First-principles data

Q: What does HSE06 + spin-orbit coupling give for hole transport in Mg2ZnSe2S (space group Cmc2_1)?
A: The highest power factor over relaxation time (300 K) is 6.8 ×10¹⁰ W/(m K² s), the highest power factor over relaxation time (600 K) is 19 ×10¹⁰ W/(m K² s) and the highest power factor over relaxation time (900 K) is 31 ×10¹⁰ W/(m K² s).

Task: estimate the r2SCAN + spin-orbit coupling result for conduction electrons in PtS (space group P4_2/m) (remark: The undoped crystal's own electrons and holes change the coefficient by 10 μV/K or more up to 10¹⁹ per cm³ at 600 K and up to 10²⁰ at 900 K, and the second set's often at heavier doping and lower temperature too. Those values hang on the gap, and on giving electrons and holes the same relaxation time. r2SCAN usually makes a gap too narrow. HSE06 gives these bands a gap of 1.19 eV).
Answer: highest power factor over relaxation time (with a coefficient of at least 100 microvolt per K, 300 K) 4.1 ×10¹⁰ W/(m K² s) and highest power factor over relaxation time (with a coefficient of at least 100 microvolt per K, 600 K) 16 ×10¹⁰ W/(m K² s)

Q: What does r2SCAN + spin-orbit coupling give for hole transport in CdZnSeS (space group R3m) (remark: The undoped crystal's own electrons and holes change the coefficient by 10 μV/K or more up to 10¹⁸ per cm³ at 900 K, and the second set's often at heavier doping and lower temperature too. Those values hang on the gap, and on giving electrons and holes the same relaxation time. r2SCAN usually makes a gap too narrow. HSE06 gives these bands a gap of 1.49 eV)?
A: The highest power factor over relaxation time (with a coefficient of at least 100 microvolt per K, 300 K) is 4.5 ×10¹⁰ W/(m K² s) and the highest power factor over relaxation time (with a coefficient of at least 100 microvolt per K, 600 K) is 18 ×10¹⁰ W/(m K² s).

Task: estimate the r2SCAN + spin-orbit coupling result for holes in half-Heusler ScPtSb (space group F-43m) (remark: The undoped crystal's own electrons and holes change the coefficient by 10 μV/K or more up to 10¹⁸ per cm³ at 600 K and up to 10¹⁹ at 900 K, and the second set's often at heavier doping and lower temperature too. Those values hang on the gap, and on giving electrons and holes the same relaxation time. HSE06 gives these bands a gap of 0.79 eV).
Answer: highest power factor over relaxation time (300 K) 5.3 ×10¹⁰ W/(m K² s), highest power factor over relaxation time (600 K) 15 ×10¹⁰ W/(m K² s) and highest power factor over relaxation time (900 K) 30 ×10¹⁰ W/(m K² s)